First-principles data

When a neutral W-on-Te antisite (site 2 of 2) in NbW3Se6Te2 [P3m1] (36-atom cell) is calculated with MS-B86bl, the near-Fermi-level density of states (DOS, window half-width ≈ 0.4 eV) is 0.308 states/eV per atom.
We ran r²SCAN+SOC on C substituting for N (site 2 of 4) in HfZr7N8 [P-6m2] (4.17% C) and found that its near-Fermi-level density of states (DOS, window half-width ≈ 0.4 eV) is 0.255 states/eV per atom.
When P(S) (4-fold site) in covellite copper(II) sulfide [P6₃/mmc] (5.56% P doping) is calculated with GGA-PBEsol, the near-Fermi-level density of states (DOS, window half-width ≈ 0.4 eV) is 0.325 states/eV per atom.
We ran GGA-PBEsol on a neutral N vacancy in HfZrCN [I-4m2] (32-atom cell) and found that its near-Fermi-level density of states (DOS, window half-width ≈ 0.4 eV) is 0.252 states/eV per atom.
When Al₄Cu₃Mn [P4/mmm] is calculated with GGA-PBEsol, the near-Fermi-level density of states (DOS, window half-width ≈ 0.4 eV) is 0.434 states/eV per atom, the spin polarization near E_F is -35.23 % and the maximum local spin moment is 1.273 μ_B.
When Cd(Mo) in cubic MoBaO₃ (substituted fraction x = 1/8) is calculated with AM05, the near-Fermi-level density of states (DOS, window half-width ≈ 0.4 eV) is 0.366 states/eV per atom.
When a neutral Ti-on-Mo antisite in TiMoN2 [P63/mmc] (32-atom cell) is calculated with GGA-PBEsol, the near-Fermi-level density of states (DOS, window half-width ≈ 0.4 eV) is 0.416 states/eV per atom.
We ran optB88-vdW on Ga₂CuAg₂ [I4mm] and found that its near-Fermi-level density of states (DOS, window half-width ≈ 0.4 eV) is 0.309 states/eV per atom.